Calculated properties

trigonal Bi2CuZr6 in P31m, Sb_Bi, site fraction 1/6 by BEEF-vdW -> electronic density of states near the Fermi level (within about 0.4 eV) 0.873 states/eV per atom
orthorhombic Ga3Pt4Y2Zn in C222 by AM05 -> electronic density of states near the Fermi level (within about 0.4 eV) 0.474 states/eV per atom
Cr3Si-type Mo3Si, In_Si, with 25% indium by LDA+SOC -> electronic density of states near the Fermi level (within about 0.4 eV) 0.501 states/eV per atom
Cu4MnNiGe2S8 in Amm2 by r²SCAN -> electronic density of states near the Fermi level (within about 0.4 eV) 0.307 states/eV per atom, spin polarization around the Fermi energy 2.37 %, largest local spin magnetic moment μ_spin 4.104 μ_B
MoTaS4 in P-6m2, Sb substituting for S (next to 3 Mo), 1 in 16 by r²SCAN-L -> electronic density of states near the Fermi level (within about 0.4 eV) 0.537 states/eV per atom
hexagonal In2IrMg4Ni in P-6m2, Ag_Mg (next to 3 In, 3 Ir, 4 Mg and 1 Ni), site fraction 1/16 by GGA-PBEsol -> electronic density of states near the Fermi level (within about 0.4 eV) 0.462 states/eV per atom
Sc3PdCu8 in P3m1 by WC -> electronic density of states near the Fermi level (within about 0.4 eV) 0.611 states/eV per atom
cubic HfIrNiZr in F-43m by HSE12s -> electronic density of states near the Fermi level (within about 0.4 eV) 0.621 states/eV per atom
orthorhombic As2Bi2PSc5 in Imm2 by r²SCAN -> electronic density of states near the Fermi level (within about 0.4 eV) 0.166 states/eV per atom, enthalpy of mixing ΔH_mix from the Immm end members Sc5PBi4 and Sc5PAs4 52.72 meV per atom
orthorhombic Hf6La7Y in Amm2 by GGA-PBEsol -> electronic density of states near the Fermi level (within about 0.4 eV) 1.338 states/eV per atom, enthalpy of mixing ΔH_mix from the I4/mmm end members Y4Hf3 and La4Hf3 0.132 meV per atom
hexagonal Mg3Sc3Y in P63/m by GGA-PBEsol -> electronic density of states near the Fermi level (within about 0.4 eV) 1.415 states/eV per atom, Hill shear modulus 14.84 GPa, Hill Young's modulus EH 40.23 GPa, elastic modulus C11 63.64 GPa, elastic modulus C12 45.83 GPa, elastic modulus C13 26.02 GPa
BaPt3As in C2/c, Au substituting for Pt (9-fold site), 1 in 18 by r²SCAN+SOC -> electronic density of states near the Fermi level (within about 0.4 eV) 0.462 states/eV per atom
hexagonal BGeNb2 in P63/mmc, Zn_Ge, site fraction 1/8 by optPBE-vdW -> electronic density of states near the Fermi level (within about 0.4 eV) 0.471 states/eV per atom
tetragonal Al10Cu4Ru in I4/mmm, Cd_Al (site 1 of 3), site fraction 1/20 by HISS -> electronic density of states near the Fermi level (within about 0.4 eV) 0.270 states/eV per atom
tetragonal Mo5W3 in P4mm, Fe_Mo (site 2 of 4), site fraction 1/20 by GGA-PBEsol -> electronic density of states near the Fermi level (within about 0.4 eV) 0.615 states/eV per atom, spin polarization around the Fermi energy 2.74 %, total spin magnetic moment of the cell 2.715 μ_B, largest local spin magnetic moment μ_spin 2.291 μ_B
tetragonal Al2GaY in P4/mmm, Zn_Al, site fraction 1/16 by LDA (VWN) -> electronic density of states near the Fermi level (within about 0.4 eV) 0.346 states/eV per atom
L12 Al3Ti in Pm-3m, Mg_Al, site fraction 1/24 by rMS-RPBEl -> electronic density of states near the Fermi level (within about 0.4 eV) 0.524 states/eV per atom
trigonal Mo2S8TiW in P3m1, Nb_Mo (site 1 of 2), site fraction 1/6 by r²SCAN -> electronic density of states near the Fermi level (within about 0.4 eV) 0.214 states/eV per atom
NaCl-type AsIn, Hg_In, site fraction 1/16 by SOGGA -> electronic density of states near the Fermi level (within about 0.4 eV) 0.530 states/eV per atom
tetragonal AgAu12Zn3 in P4/mmm by HSE -> electronic density of states near the Fermi level (within about 0.4 eV) 0.234 states/eV per atom
orthorhombic Ag3Sr2Zn in Fmmm, Mg_Zn, site fraction 1/6 by SOGGA -> electronic density of states near the Fermi level (within about 0.4 eV) 0.516 states/eV per atom
orthorhombic Al2PdPtZr2 in Amm2 by r²SCAN -> electronic density of states near the Fermi level (within about 0.4 eV) 0.588 states/eV per atom
tetragonal Ga4IrZn in I4/mcm, neutral V_Ir, 24-atom host supercell by HSEsol+SOC -> electronic density of states near the Fermi level (within about 0.4 eV) 0.330 states/eV per atom
Zr2Ir2GaAl in Amm2 by SOGGA -> electronic density of states near the Fermi level (within about 0.4 eV) 0.687 states/eV per atom